Relaxed structures from a DFT study of interstitial W in Ga7AlAs8 (F-43m)

They can include metastable forms and reference structures, such as a clean host or a free molecule. Learned potentials proposed many of the starting structures, and made any amorphous part.

A periodic cell (Al4As32Ga28W, charge +4), relaxed in r2SCAN:
65
Lattice="0 11.3396 0 -11.3396 0 0 0 0 11.3396" pbc="T T T"
Ga -11.333 0.025 0.014
Ga -2.86 2.81 0.007
Ga -5.644 5.677 0.013
Al -5.677 11.333 0.022
Ga -8.557 2.779 0.053
Ga -2.892 8.452 0.053
As -7.088 1.404 1.431
As -1.437 1.411 1.424
As -4.259 4.233 1.424
As -9.929 4.265 1.414
As -7.087 7.094 1.391
As -1.405 7.08 1.413
As -9.916 9.922 1.391
As -4.265 9.923 1.432
Ga -8.509 0.004 2.838
Ga -2.848 -0.001 2.831
Ga -11.324 2.818 2.805
Ga -5.671 2.821 2.83
Ga -8.446 5.632 2.794
Ga -2.852 5.686 2.805
Ga -5.665 8.501 2.838
Ga -0.039 8.564 2.793
As -4.267 1.403 4.246
As -1.524 4.146 4.204
As -7.063 4.256 4.233
As -9.936 7.075 4.176
As -7.089 9.92 4.248
As -1.414 9.946 4.235
As -9.927 1.434 4.259
As -4.236 7.082 4.259
Ga -0.071 5.597 5.398
Al -0.029 0.026 5.636
Ga -8.483 2.874 5.634
Al -5.646 5.641 5.636
Ga -8.495 8.517 5.641
Ga -2.797 8.526 5.635
Ga -2.889 2.781 5.72
Ga -5.672 11.337 5.665
As -7.083 1.446 7.075
As -1.405 1.42 7.095
As -9.944 4.328 7.107
As -4.25 4.265 7.094
As -7.028 7.087 7.099
As -1.341 7.066 7.105
As -4.225 9.925 7.075
As -9.923 9.984 7.1
W -10.022 6.988 7.172
Ga -8.445 0.04 8.531
Ga -2.85 0.033 8.494
Ga -5.635 2.82 8.494
Ga -0.037 2.851 8.537
Ga -2.82 5.634 8.536
Ga -5.633 8.564 8.53
Ga -8.243 5.603 8.574
Ga -0.067 8.767 8.576
As -9.949 7.06 9.846
As -9.932 1.414 9.907
As -4.271 1.398 9.941
As -1.45 4.221 9.949
As -4.257 7.078 9.906
As -7.07 9.941 9.918
As -7.047 4.145 10.023
As -1.525 9.962 10.024
Al -0.04 5.629 11.327
Ga -8.486 8.524 11.29

A periodic cell (Al4As32Ga28W, charge +4, atomic moments summing to 1.8 μB), relaxed in r2SCAN:
65
Lattice="0 11.3396 0 -11.3396 0 0 0 0 11.3396" pbc="T T T"
Ga -11.33 0.016 0.018
Al -5.662 0.008 0.011
Ga -8.541 2.811 0.037
Ga -2.845 2.825 0.001
Al -0.036 5.634 0.006
Ga -5.654 5.679 0.018
Ga -8.468 8.542 0.003
Ga -2.86 8.469 0.038
As -7.082 1.424 1.409
As -1.433 1.407 1.407
As -4.263 4.237 1.407
As -9.931 4.264 1.426
As -7.09 7.09 1.413
As -1.406 7.079 1.426
As -9.92 9.92 1.413
As -4.247 9.928 1.409
Ga -8.512 0.038 2.807
Ga -2.842 0.007 2.825
Ga -11.314 2.801 2.804
Ga -5.663 2.828 2.825
Ga -8.466 5.644 2.828
Ga -2.87 5.696 2.804
Ga -5.633 8.498 2.807
Ga -0.026 8.544 2.828
As -4.26 1.41 4.243
As -1.534 4.137 4.163
As -7.068 4.245 4.232
As -1.425 9.942 4.232
As -7.025 9.985 4.173
As -9.929 1.409 4.262
As -9.931 7.079 4.272
As -4.261 7.081 4.262
Ga -0.137 5.532 5.475
Ga -8.465 2.837 5.622
Al -5.672 5.643 5.648
Ga -2.833 8.545 5.622
Ga -8.378 8.631 5.586
Al -0.027 11.338 5.648
Ga -5.652 0.018 5.679
Ga -2.877 2.793 5.713
As -7.092 1.423 7.085
As -1.403 1.416 7.09
As -9.928 4.279 7.073
As -4.254 4.267 7.09
W -10.001 7.01 7.069
As -7.098 7.087 7.092
As -1.391 7.083 7.073
As -9.923 9.912 7.092
As -4.247 9.919 7.085
Ga -8.466 0.011 8.535
Ga -2.848 0.035 8.495
Ga -5.636 2.822 8.495
Ga -0.025 2.844 8.536
Ga -2.826 5.646 8.536
Ga -5.658 8.544 8.536
Ga -8.355 5.599 8.637
Ga -0.071 8.655 8.638
As -9.93 1.41 9.914
As -4.261 1.409 9.926
As -1.436 4.235 9.936
As -9.931 7.079 9.916
As -4.26 7.08 9.914
As -7.072 9.937 9.932
As -7.043 4.165 9.992
As -1.506 9.968 9.992

A periodic cell (Al4As32Ga28W, charge +2, atomic moments summing to 1.6 μB), relaxed in r2SCAN:
65
Lattice="0 11.3396 0 -11.3396 0 0 0 0 11.3396" pbc="T T T"
Al 0 5.646 0
As -7.172 1.329 1.376
As -1.4 1.408 1.401
As -4.267 4.227 1.377
As -9.902 4.255 1.425
As -7.085 7.103 1.397
As -1.391 7.113 1.392
As -9.929 9.914 1.414
As -4.247 9.931 1.417
Ga -5.751 2.731 2.656
Ga -2.812 0.011 2.813
Ga -11.316 2.801 2.801
Ga -8.467 5.689 2.818
Ga -2.776 5.751 2.782
Ga -11.327 8.511 2.845
Ga -5.687 8.516 2.804
Ga -8.547 11.3 2.878
As -4.245 1.457 4.246
W -4.229 4.243 4.228
As -9.902 7.082 4.248
As -1.417 9.931 4.248
As -9.923 1.424 4.269
As -1.372 4.227 4.266
As -7.013 4.253 4.253
As -4.293 7.114 4.293
As -7.077 9.918 4.259
Ga -5.68 0.012 5.681
Ga -2.654 2.734 5.75
Ga -8.477 2.821 5.68
Ga -11.319 5.697 5.689
Ga -8.514 8.519 5.676
Ga -2.804 8.517 5.688
Al -11.324 11.319 5.67
Al -5.755 5.816 5.754
As -4.253 4.254 7.013
As -7.093 1.403 7.094
As -9.914 4.248 7.078
As -1.396 7.103 7.085
As -9.92 9.923 7.094
As -4.257 9.919 7.079
As -1.376 1.33 7.172
As -7.167 7.12 7.167
Ga -11.32 2.839 8.514
Ga -5.679 2.821 8.477
Ga -2.817 5.689 8.467
Ga -11.327 8.51 8.512
Ga -5.676 8.519 8.514
Ga -8.51 11.333 8.51
Ga -2.877 11.301 8.549
Ga -8.55 5.654 8.551
As -9.921 1.414 9.921
As -4.268 1.425 9.925
As -7.076 4.247 9.915
As -1.425 4.255 9.902
As -9.947 7.087 9.948
As -4.248 7.081 9.903
As -7.094 9.923 9.92
As -1.413 9.913 9.93
Ga -8.514 2.84 11.32
Ga -2.801 2.804 11.318
Ga -5.688 5.697 11.321
Ga -8.512 8.511 11.328
Ga -2.844 8.511 11.328
Ga -11.33 11.332 11.33
Al -5.67 11.319 11.323

A periodic cell (Al4As32Ga28W), relaxed in r2SCAN:
65
Lattice="0 11.3396 0 -11.3396 0 0 0 0 11.3396" pbc="T T T"
Al -0.008 5.654 0.009
Al -5.667 11.338 0.009
As -7.125 1.396 1.407
As -1.397 1.404 1.398
As -4.229 4.249 1.365
As -9.915 4.253 1.417
As -7.089 7.089 1.403
As -1.403 7.116 1.403
As -9.92 9.918 1.423
As -4.252 9.916 1.417
Ga -11.325 2.809 2.82
Ga -5.699 2.767 2.752
Ga -8.483 5.676 2.827
Ga -2.776 5.712 2.778
Ga -5.672 8.481 2.83
Ga -2.803 11.326 2.804
Ga -11.326 8.506 2.855
Ga -8.511 11.322 2.863
As -4.221 1.366 4.22
W -4.22 4.224 4.221
As -1.363 4.25 4.231
As -9.92 1.412 4.264
As -7.065 4.308 4.285
As -9.91 7.081 4.254
As -4.288 7.071 4.29
As -7.079 9.908 4.252
As -1.416 9.915 4.254
Ga -8.476 2.833 5.666
Ga -2.754 2.767 5.701
Ga -11.334 5.669 5.679
Al -5.748 5.746 5.747
Ga -8.518 8.517 5.675
Ga -2.83 8.481 5.674
Ga -5.665 11.338 5.665
Al -0.009 11.338 5.668
As -7.08 1.407 7.08
As -1.407 1.397 7.125
As -9.91 4.25 7.082
As -4.285 4.311 7.065
As -7.14 7.136 7.141
As -1.401 7.09 7.089
As -9.931 9.935 7.088
As -4.252 9.909 7.081
Ga -8.5 0.003 8.5
Ga -11.326 2.848 8.508
Ga -5.665 2.833 8.475
Ga -8.523 5.67 8.525
Ga -2.826 5.676 8.483
Ga -11.333 8.508 8.508
Ga -5.675 8.518 8.519
Ga -2.862 11.322 8.512
As -9.916 1.418 9.918
As -4.263 1.412 9.92
As -7.08 4.249 9.911
As -1.417 4.252 9.915
As -9.943 7.082 9.943
As -4.253 7.079 9.911
As -7.089 9.936 9.932
As -1.423 9.918 9.922
Ga -8.506 2.849 11.327
Ga -2.819 2.808 11.326
Ga -5.678 5.669 11.336
Ga -8.508 8.507 11.334
Ga -2.855 8.505 11.327
Ga -11.328 11.33 11.329

A periodic cell (Al4As32Ga28W, charge +1, atomic moments summing to 0.8 μB), relaxed in r2SCAN:
65
Lattice="0 11.3396 0 -11.3396 0 0 0 0 11.3396" pbc="T T T"
As -7.152 1.345 1.384
As -1.4 1.412 1.4
As -9.91 4.25 1.411
As -4.259 4.231 1.369
As -7.089 7.099 1.405
As -1.395 7.104 1.397
As -9.923 9.914 1.417
As -4.246 9.928 1.422
Ga -5.789 2.795 2.685
Ga -2.817 0.02 2.819
Ga -11.323 2.816 2.809
Ga -8.49 5.682 2.812
Ga -2.783 5.728 2.783
Ga -11.331 8.509 2.846
Ga -5.68 8.507 2.817
Ga -8.532 11.306 2.875
As -4.228 1.482 4.235
W -4.217 4.207 4.216
As -1.42 9.928 4.248
As -9.927 1.418 4.262
As -1.372 4.228 4.262
As -7.078 4.267 4.259
As -9.91 7.083 4.251
As -4.285 7.103 4.287
As -7.069 9.923 4.262
Ga -5.665 0.044 5.665
Ga -8.499 2.825 5.681
Ga -11.332 5.682 5.688
Al -5.728 5.727 5.721
Ga -8.501 8.507 5.675
Ga -2.817 8.508 5.681
Al -11.327 11.319 5.665
Ga -2.678 2.785 5.79
As -7.093 1.418 7.093
As -9.918 4.252 7.088
As -4.255 4.263 7.068
As -7.123 7.1 7.126
As -1.404 7.1 7.087
As -9.916 9.92 7.087
As -4.262 9.924 7.071
As -1.378 1.341 7.16
Ga -11.316 2.836 8.515
Ga -5.68 2.827 8.495
Ga -8.527 5.67 8.527
Ga -2.813 5.681 8.486
Ga -11.327 8.508 8.507
Ga -5.673 8.509 8.503
Ga -8.501 11.332 8.502
Ga -2.874 11.303 8.535
As -9.916 1.406 9.92
As -4.261 1.42 9.926
As -1.413 4.25 9.908
As -7.086 4.252 9.918
As -9.938 7.085 9.94
As -4.249 7.082 9.91
As -7.085 9.922 9.917
As -1.415 9.912 9.926
Ga -8.512 2.837 11.32
Ga -2.808 2.816 11.322
Al -11.337 5.648 11.335
Ga -5.688 5.683 11.331
Ga -8.507 8.509 11.328
Ga -2.845 8.508 11.333
Ga -11.332 11.33 11.333
Al -5.663 11.321 11.329

A periodic cell (Al4As32Ga28W, charge +3, atomic moments summing to 2.4 μB), relaxed in r2SCAN:
65
Lattice="0 11.3396 0 -11.3396 0 0 0 0 11.3396" pbc="T T T"
As -1.338 7.17 1.337
As -7.165 1.339 1.359
As -1.396 1.402 1.397
As -4.248 4.248 1.428
As -9.914 4.253 1.422
As -7.094 7.101 1.4
As -9.909 9.93 1.41
As -4.245 9.917 1.423
Ga -5.783 2.711 2.698
Ga -2.706 5.808 2.708
Ga -11.327 2.803 2.796
Ga -8.498 5.7 2.803
Ga -11.301 8.535 2.843
Ga -5.689 8.501 2.807
Ga -2.793 11.332 2.794
Ga -8.53 11.316 2.871
As -4.247 1.419 4.249
W -4.231 4.222 4.228
As -1.426 4.248 4.249
As -1.423 9.916 4.246
As -9.933 1.423 4.263
As -7.05 4.258 4.258
As -4.272 7.042 4.273
As -9.915 7.08 4.251
As -7.078 9.91 4.257
Ga -8.501 2.806 5.692
Ga -11.329 5.699 5.696
Ga -8.526 8.524 5.672
Ga -2.806 8.502 5.69
Al -11.326 11.31 5.663
Ga -5.697 11.329 5.699
Ga -2.698 2.713 5.782
Al -5.787 5.774 5.787
As -4.258 4.258 7.05
As -7.097 1.402 7.098
As -9.918 4.252 7.08
As -1.399 7.101 7.095
As -9.923 9.927 7.093
As -4.256 9.91 7.081
As -1.359 1.34 7.165
As -7.159 7.146 7.16
Ga -11.313 2.845 8.523
Ga -5.69 2.806 8.501
Ga -8.533 5.666 8.534
Ga -2.803 5.699 8.498
Ga -11.323 8.513 8.509
Ga -5.671 8.524 8.527
Ga -8.511 11.33 8.511
Ga -2.869 11.316 8.533
As -9.919 1.411 9.921
As -4.262 1.423 9.934
As -7.078 4.252 9.919
As -1.423 4.252 9.915
As -9.929 7.092 9.931
As -4.25 7.079 9.915
As -7.094 9.927 9.924
As -1.407 9.93 9.91
Ga -8.522 2.846 11.314
Ga -2.796 2.802 11.328
Al -11.317 5.65 11.317
Ga -5.695 5.699 11.331
Ga -8.509 8.513 11.324
Ga -2.843 8.535 11.3
Ga -11.325 11.33 11.326
Al -5.662 11.31 11.326

A periodic cell (Al4As32Ga28W, charge +2, atomic moments summing to 1.6 μB), relaxed in r2SCAN:
65
Lattice="0 11.3396 0 -11.3396 0 0 0 0 11.3396" pbc="T T T"
Al -5.707 0.001 0.033
Ga -8.518 2.84 0.036
Ga -2.903 2.832 -0.001
Ga -5.701 5.634 0.005
Al -0.066 5.666 0.025
Ga -2.859 8.47 0.022
Ga -0.147 0.146 0.09
Ga -8.375 8.396 0.104
As -7.117 1.415 1.424
As -9.977 4.239 1.418
As -4.3 4.234 1.429
As -1.478 7.054 1.436
As -9.973 9.904 1.369
As -4.292 9.898 1.413
As -1.546 1.445 1.507
As -7.087 6.986 1.515
Ga -8.535 0.006 2.814
Ga -5.713 2.826 2.845
Ga -0.07 8.473 2.821
Ga -0.038 2.837 2.86
Ga -8.586 5.61 2.886
Ga -2.899 5.652 2.85
Ga -5.688 8.495 2.859
Ga -2.921 11.289 2.882
As -7.142 9.907 4.244
As -9.973 1.386 4.251
As -4.316 1.401 4.269
As -7.133 4.22 4.27
As -1.475 4.237 4.257
As -9.982 7.077 4.257
As -4.311 7.058 4.27
As -1.46 9.896 4.258
Al -0.076 0.003 5.665
Ga -8.571 2.824 5.666
Ga -2.895 2.826 5.668
Al -5.717 5.634 5.676
Ga -0.045 5.634 5.66
Ga -8.518 8.456 5.659
Ga -2.906 8.493 5.655
Ga -5.714 11.307 5.67
As -1.552 6.988 7.049
As -9.987 9.884 7.046
As -7.112 1.426 7.069
As -1.468 1.419 7.073
As -9.969 4.248 7.103
As -4.307 4.227 7.094
As -7.114 7.066 7.08
As -4.29 9.909 7.104
Ga -0.139 8.402 8.332
Ga -2.86 0.014 8.49
Ga -8.502 0.052 8.453
Ga -5.707 2.828 8.525
Ga -0.078 2.834 8.483
Ga -8.539 5.689 8.495
Ga -5.703 8.461 8.489
Ga -2.919 5.612 8.55
As -4.297 1.389 9.931
As -1.458 4.235 9.94
As -7.141 4.253 9.923
As -9.976 7.121 9.939
As -4.299 7.075 9.941
W -9.961 9.897 9.92
As -1.415 9.905 9.925
As -9.996 1.444 9.96
As -7.097 9.886 9.952

A periodic cell (Al4As32Ga28W, charge +1, atomic moments summing to 0.8 μB), relaxed in r2SCAN:
65
Lattice="0 11.3396 0 -11.3396 0 0 0 0 11.3396" pbc="T T T"
Ga -8.504 2.834 0.003
Ga -5.67 5.678 0.01
Ga -0.018 11.338 0.011
As -7.1 1.423 1.429
As -1.421 1.435 1.431
As -4.291 4.207 1.417
As -9.922 4.257 1.398
As -7.098 7.092 1.425
As -1.43 7.096 1.352
As -9.896 9.945 1.413
As -4.273 9.952 1.4
Ga -2.948 5.679 2.735
Ga -2.876 0.023 2.819
Ga -11.328 2.875 2.831
Ga -8.535 5.664 2.828
Ga -5.684 8.548 2.806
Ga -11.327 8.575 2.766
Ga -8.506 0.026 2.866
Ga -5.713 2.831 2.874
W -1.437 7.101 4.249
As -9.944 1.434 4.263
As -4.26 1.435 4.266
As -7.121 4.265 4.266
As -1.374 4.319 4.29
As -9.955 7.051 4.299
As -4.336 7.104 4.258
As -7.096 9.926 4.262
As -1.426 9.996 4.255
Ga -5.673 0.004 5.675
Al 0.001 0.019 5.697
Ga -8.489 2.805 5.675
Ga -2.846 2.881 5.675
Al -5.703 5.658 5.694
Ga -8.53 8.519 5.685
Ga -2.956 8.63 5.666
Ga -11.177 5.534 5.809
As -1.375 7.064 7.019
As -7.076 1.409 7.1
As -1.435 1.434 7.082
As -4.277 4.26 7.089
As -7.12 7.084 7.091
As -9.922 9.949 7.09
As -4.294 9.94 7.148
As -9.846 4.153 7.209
Ga -8.507 0.008 8.512
Ga -2.835 0.026 8.519
Ga -5.666 2.836 8.513
Ga -2.843 5.678 8.463
Ga -11.33 8.518 8.472
Ga -5.714 8.481 8.524
Ga -0.041 2.797 8.556
Ga -8.485 5.679 8.56
As -9.928 1.402 9.948
As -4.264 1.421 9.936
As -7.07 4.248 9.947
As -1.436 4.272 9.916
As -9.947 7.092 9.921
As -4.258 7.086 9.914
As -7.102 9.927 9.929
As -1.422 9.922 9.912
Al -5.696 0.015 11.337
Ga -2.831 2.834 11.332
Al 0.001 5.654 11.331
Ga -8.509 8.494 11.329
Ga -2.876 8.538 11.326

A periodic cell (Al4As32Ga28W, charge +3, atomic moments summing to 2.4 μB), relaxed in r2SCAN:
65
Lattice="0 11.3396 0 -11.3396 0 0 0 0 11.3396" pbc="T T T"
Ga -5.664 5.699 0.004
Ga -2.896 8.482 0.016
W -9.951 1.428 1.408
As -7.133 1.418 1.414
As -1.422 1.426 1.405
As -9.945 4.233 1.414
As -4.267 4.245 1.398
As -7.115 7.096 1.403
As -1.441 7.086 1.409
As -9.942 9.934 1.411
As -4.279 9.941 1.415
Ga -5.687 2.872 2.846
Ga -2.892 5.702 2.818
Ga -5.665 8.486 2.815
Ga -8.492 5.679 2.852
Ga -0.062 8.503 2.852
Ga -8.4 11.216 2.939
Ga -2.85 11.315 2.855
Ga -0.142 2.968 2.953
As -9.945 1.411 4.226
As -4.283 1.413 4.232
As -7.092 4.27 4.25
As -9.951 7.085 4.234
As -1.524 4.319 4.324
As -4.281 7.09 4.257
As -7.046 9.848 4.322
As -1.452 9.911 4.26
Ga -5.667 0.009 5.688
Ga -2.893 2.808 5.688
Ga -8.498 2.869 5.65
Al -5.689 5.681 5.67
Ga -0.008 5.69 5.686
Ga -8.555 8.481 5.687
Ga -2.864 8.496 5.668
Al -0.053 11.315 5.664
As -7.119 1.422 7.072
As -1.438 1.414 7.082
As -9.943 4.242 7.079
As -4.27 4.267 7.072
As -7.099 7.101 7.074
As -1.44 7.09 7.078
As -9.947 9.937 7.082
As -4.266 9.92 7.081
Ga -2.884 0.019 8.486
Ga -5.662 2.827 8.458
Ga -0.06 2.867 8.491
Ga -8.548 5.714 8.458
Ga -2.859 5.681 8.484
Ga -5.678 8.505 8.485
Ga -0.006 8.486 8.474
Ga -8.493 11.315 8.493
As -7.033 4.341 9.825
As -9.954 1.415 9.934
As -4.286 1.422 9.924
As -1.443 4.278 9.898
As -9.952 7.086 9.924
As -4.273 7.088 9.902
As -1.517 9.845 9.855
As -7.09 9.918 9.897
Ga -8.397 2.965 11.189
Ga -0.14 11.213 11.215
Ga -2.852 2.87 11.279
Al -0.048 5.671 11.315
Ga -8.494 8.505 11.283
Al -5.697 11.318 11.31

A periodic cell (Al4As32Ga28W, charge +2, atomic moments summing to 1.6 μB), relaxed in r2SCAN:
65
Lattice="0 11.3396 0 -11.3396 0 0 0 0 11.3396" pbc="T T T"
Ga -5.648 5.679 0.027
Ga -2.855 8.468 0.051
W -9.902 1.427 1.433
As -1.342 1.424 1.429
As -4.221 4.247 1.423
As -7.075 7.105 1.429
As -1.394 7.088 1.438
As -4.23 9.937 1.438
As -9.905 9.976 1.435
As -7.031 1.394 1.451
As -9.925 4.299 1.451
Ga -2.839 5.693 2.844
Ga -5.624 8.49 2.843
Ga -5.636 2.862 2.866
Ga -0.073 3.016 2.938
Ga -8.454 5.685 2.875
Ga -0.006 8.526 2.861
Ga -8.311 11.235 2.934
Ga -2.794 11.329 2.86
As -9.912 1.402 4.209
As -4.234 1.41 4.257
As -7.05 4.266 4.266
As -1.488 4.297 4.35
As -9.914 7.09 4.256
As -4.245 7.079 4.278
As -1.415 9.913 4.277
As -7.022 9.833 4.351
Ga -8.474 2.847 5.64
Ga -5.631 0 5.699
Ga -2.857 2.798 5.727
Ga -11.319 5.689 5.7
Al -5.653 5.67 5.697
Ga -8.521 8.462 5.726
Ga -2.829 8.496 5.682
Al -0.002 11.323 5.666
As -7.075 1.422 7.079
As -1.391 1.408 7.101
As -9.899 4.246 7.081
As -4.247 4.253 7.11
As -7.068 7.076 7.114
As -1.408 7.09 7.101
As -9.913 9.931 7.097
As -4.234 9.914 7.101
Ga -2.837 0.007 8.501
Ga -5.645 2.82 8.509
Ga -0.012 2.871 8.497
Ga -8.505 5.681 8.511
Ga -2.829 5.678 8.508
Ga -11.315 8.491 8.501
Ga -5.649 8.5 8.511
Ga -8.454 11.312 8.494
As -9.925 1.398 9.884
As -4.23 1.416 9.946
As -7.047 4.28 9.91
As -1.404 4.275 9.916
As -9.91 7.097 9.947
As -4.246 7.08 9.935
As -1.481 9.844 9.894
As -7.054 9.924 9.92
Ga -0.066 11.258 11.176
Ga -8.432 2.892 11.285
Ga -2.791 2.854 11.323
Al -0.01 5.681 11.332
Ga -8.469 8.53 11.328
Al -5.643 11.315 11.332

A periodic cell (Al4As32Ga28W, charge +1, atomic moments summing to 0.8 μB), relaxed in r2SCAN:
65
Lattice="0 11.3396 0 -11.3396 0 0 0 0 11.3396" pbc="T T T"
Ga -8.705 8.655 0.101
As -7.148 7.111 1.308
As -7.131 1.383 1.379
As -1.47 1.425 1.408
As -9.966 4.231 1.389
As -1.448 7.06 1.382
As -4.269 9.919 1.388
As -4.274 4.204 1.464
As -10.062 9.996 1.515
Ga -5.739 2.782 2.827
Ga -0.031 2.826 2.82
Ga -8.535 5.651 2.765
Ga -2.854 5.671 2.828
Ga -5.69 8.499 2.768
Ga -0.082 8.457 2.847
Ga -2.87 11.331 2.818
Ga -8.533 0.025 2.852
As -4.292 1.394 4.236
As -7.132 4.237 4.215
As -1.443 4.244 4.232
As -9.955 7.057 4.212
As -4.306 7.068 4.22
As -7.121 9.894 4.211
As -1.479 9.902 4.245
As -9.974 1.414 4.255
Ga -8.54 2.821 5.647
Ga -2.858 2.815 5.63
Al -5.694 5.623 5.628
Ga -0.039 5.667 5.647
Ga -8.57 8.505 5.617
Ga -2.891 8.481 5.65
Ga -5.73 11.327 5.632
Al -0.056 11.323 5.643
As -4.278 4.222 7.038
As -7.122 7.07 6.985
As -9.97 9.909 7.034
As -7.137 1.388 7.07
As -1.463 1.396 7.062
As -10.003 4.201 7.063
As -1.447 7.081 7.069
As -4.278 9.944 7.057
Ga -5.665 2.792 8.443
Ga -8.538 5.548 8.385
Ga -2.851 5.61 8.448
Ga -5.632 8.493 8.4
Ga -0.061 2.784 8.508
Ga -0.006 8.504 8.476
Ga -8.569 11.292 8.473
Ga -2.856 11.335 8.507
As -9.962 1.382 9.905
As -4.299 1.387 9.912
As -7.086 4.165 9.902
As -1.453 4.229 9.907
As -9.927 7.125 9.943
W -7.136 7.07 9.873
As -4.228 7.051 9.896
As -7.179 9.876 9.936
As -1.439 9.902 9.901
Ga -0.073 0.013 11.325
Ga -8.567 2.806 11.333
Ga -2.885 2.821 11.321
Ga -5.583 5.536 11.31
Al -0.017 5.646 11.311
Ga -2.855 8.505 11.334
Al -5.712 11.29 11.32

A periodic cell (Al4As32Ga28W, charge +2, atomic moments summing to 1.6 μB), relaxed in r2SCAN:
65
Lattice="0 11.3396 0 -11.3396 0 0 0 0 11.3396" pbc="T T T"
Ga -11.338 0.015 0.015
Al -5.671 0 0.015
Ga -8.545 2.792 0.04
Ga -2.845 2.825 0
Ga -5.654 5.672 0.015
Ga -2.879 8.464 0.04
As -7.087 1.408 1.429
As -1.424 1.417 1.416
As -4.252 4.246 1.416
As -9.931 4.26 1.416
As -7.096 7.092 1.4
As -1.41 7.078 1.416
As -9.918 9.913 1.4
As -4.262 9.923 1.429
Ga -8.52 0.01 2.828
Ga -2.841 0.005 2.827
Ga -11.335 2.819 2.818
Ga -5.665 2.829 2.827
Ga -8.472 5.64 2.817
Ga -2.851 5.675 2.817
Ga -5.66 8.49 2.828
Ga -0.031 8.538 2.817
As -4.264 1.406 4.248
As -7.072 4.247 4.237
As -1.5 4.17 4.211
As -9.939 7.071 4.204
As -7.062 9.948 4.225
As -1.423 9.938 4.238
As -9.929 1.424 4.261
As -4.247 7.081 4.262
Ga -0.085 5.586 5.488
Al -0.03 0.01 5.647
Ga -8.491 2.857 5.644
Al -5.661 5.64 5.647
Ga -2.814 8.518 5.644
Ga -8.449 8.561 5.603
Ga -5.663 0.007 5.682
Ga -2.876 2.794 5.707
As -7.093 1.433 7.083
As -1.411 1.418 7.095
As -9.927 4.305 7.085
As -4.252 4.26 7.095
W -9.922 7.088 7.092
As -7.044 7.07 7.1
As -1.365 7.083 7.086
As -4.237 9.917 7.082
As -9.94 9.966 7.1
Ga -8.474 0.014 8.526
Ga -2.852 0.022 8.504
Ga -5.648 2.818 8.503
Ga -0.018 2.852 8.517
Ga -2.818 5.652 8.517
Ga -5.656 8.536 8.526
Ga -8.327 5.575 8.584
Ga -0.095 8.683 8.584
As -9.933 1.414 9.911
As -4.262 1.408 9.935
As -1.43 4.24 9.932
As -9.936 7.074 9.864
As -4.255 7.077 9.911
As -7.072 9.938 9.923
As -7.047 4.167 10.005
As -1.504 9.962 10.005
Al -0.02 5.65 11.324
Ga -8.494 8.516 11.298

A periodic cell (Al4As32Ga28W, charge +3, atomic moments summing to 2.4 μB), relaxed in r2SCAN:
65
Lattice="0 11.3396 0 -11.3396 0 0 0 0 11.3396" pbc="T T T"
Ga -11.334 0.019 0.024
Al -5.666 0.004 0.008
Ga -8.538 2.806 0.029
Ga -2.846 2.824 0.003
Al -0.032 5.638 0.001
Ga -5.652 5.676 0.025
Ga -2.864 8.472 0.029
As -7.077 1.427 1.409
As -1.424 1.42 1.416
As -4.25 4.246 1.416
As -9.93 4.261 1.422
As -7.094 7.091 1.415
As -1.41 7.08 1.422
As -9.919 9.916 1.414
As -4.243 9.933 1.41
Ga -8.516 0.04 2.8
Ga -2.838 0.01 2.824
Ga -11.328 2.811 2.816
Ga -5.66 2.832 2.824
Ga -8.474 5.64 2.826
Ga -2.86 5.682 2.816
Ga -5.631 8.494 2.8
Ga -0.03 8.536 2.826
As -4.25 1.42 4.244
As -7.071 4.245 4.234
As -1.497 4.173 4.193
As -1.425 9.938 4.234
As -7.008 10.002 4.164
As -9.93 1.409 4.262
As -9.929 7.081 4.269
As -4.261 7.08 4.262
Ga -0.121 5.55 5.54
Ga -8.378 8.632 5.529
Ga -8.472 2.829 5.621
Al -5.677 5.642 5.648
Ga -2.841 8.538 5.621
Al -0.029 11.333 5.648
Ga -5.644 0.027 5.678
Ga -2.864 2.806 5.7
As -7.093 1.421 7.082
As -1.41 1.411 7.09
As -9.921 4.263 7.082
As -4.259 4.261 7.09
W -9.927 7.082 7.093
As -7.111 7.087 7.09
As -1.407 7.089 7.082
As -9.923 9.899 7.09
As -4.25 9.917 7.082
Ga -8.474 0.005 8.528
Ga -2.86 0.027 8.497
Ga -5.644 2.81 8.497
Ga -0.033 2.832 8.532
Ga -2.838 5.637 8.532
Ga -5.665 8.536 8.528
Ga -8.377 5.542 8.62
Ga -0.128 8.633 8.62
As -9.931 1.409 9.914
As -4.258 1.412 9.933
As -1.433 4.237 9.935
As -9.929 7.081 9.902
As -4.261 7.079 9.915
As -7.074 9.935 9.929
As -7.029 4.17 10.001
As -1.5 9.981 10.001
Ga -8.478 8.532 11.332
